DFT results

crystal  system  functional  remark  log10 of the ratio of the uptake rate on Mo(110) to that on SiOCH at 250 °C  log10 of the ratio of the uptake rate on Mo(110) to that on SiOCH at 350 °C
bare Mo(110) vs. methylated a-SiO2 as a SiOCH model (2.8 nm⁻² Si-CH3, 1.4 nm⁻² OH)  initial uptake of bis(ethylcyclopentadienyl)ruthenium after the inhibitor 3-hexyne (100 Pa; a layer with a one-molecule gap in each cell wherever it stays), P_prec = 10 Pa  transition-state theory on rev-vdW-DF2//r²SCAN+rVV10 (no better than guessing on published processes)  this method missed its lab check on sticking probabilities; first steps on ideal surfaces, not a film's selectivity; one patch of a glass that a learned potential made; the slab may have a lower form; this approach missed its lab check on selectivity; uptake on Mo(110) is rough; uptake on SiOCH may be too high  13.4  10.5